Formula & Symmetry & Functional & Result \\
\hline
GdTl & P4/mmm & r²SCAN & highest spin moment in any atom-centred sphere 7.45 μ_B \\
Zr$_6$FeRu$_5$ & Immm & r²SCAN & highest spin moment in any atom-centred sphere 1.51 μ_B \\
RuOCl$_2$ & Immm & r2SCAN+rVV10 & highest spin moment in any atom-centred sphere 0.56 μ_B \\
Tl$_3$ThNp$_2$Te$_6$ & C2/m & r2SCAN+rVV10 & highest spin moment in any atom-centred sphere 3.92 μ_B \\
Ag$_2$FeGeS$_4$ & I$\bar{4}$ & r²SCAN & highest spin moment in any atom-centred sphere 3.25 μ_B \\
U$_3$Au$_3$Sn$_4$ & I$\bar{4}$3d & r²SCAN & highest spin moment in any atom-centred sphere 2.52 μ_B; mean spin-splitting energy over the uppermost 1 eV of the occupied bands 0.021 eV; mean spin-splitting energy over the first 1 eV of the unoccupied bands 0.033 eV; energy by which the best altermagnetic configuration is favored over the best non-altermagnetic one 6.8 meV per magnetic atom \\
Cs$_2$NaYbBr$_6$ double perovskite & - & r2SCAN+rVV10 & highest spin moment in any atom-centred sphere 0.81 μ_B \\
Y$_{12}$Fe$_2$In$_3$ & I4/mmm & r²SCAN & highest spin moment in any atom-centred sphere 2.42 μ_B \\
NiAl$_2$O$_4$ & P4$_1$22 & r2SCAN+U & highest spin moment in any atom-centred sphere 1.68 μ_B; energy by which the best altermagnetic configuration is favored over the best non-altermagnetic one -5.7 meV per magnetic atom \\
wurtz-kesterite Ag$_2$FeSiS$_4$ & - & r²SCAN & highest spin moment in any atom-centred sphere 3.26 μ_B; energy by which the best altermagnetic configuration is favored over the best non-altermagnetic one -1.7 meV per magnetic atom \\
AuTiS2 & P63/mmc & r²SCAN & highest spin moment in any atom-centred sphere 0.66 μ_B \\
Gd$_3$AlS$_6$ & Cmc2$_1$ & r²SCAN & highest spin moment in any atom-centred sphere 6.97 μ_B; mean spin-splitting energy over the uppermost 1 eV of the occupied bands 0.009 eV; mean spin-splitting energy over the first 1 eV of the unoccupied bands 0.004 eV; energy by which the best altermagnetic configuration is favored over the best non-altermagnetic one 0.0 meV per magnetic atom \\